Computed values

aluminum at a Σ3 (112)[11̄0] symmetrical tilt grain boundary in face-centered cubic rhodium, Rh-site substitution, solute areal density 1.41 nm⁻² by r²SCAN => minimum Al-Rh internuclear distance 2.57 Å, q_Bader(Al solute) 2.12 e, segregation-induced normal expansion of the grain boundary, relative to the undecorated boundary -0.01 Å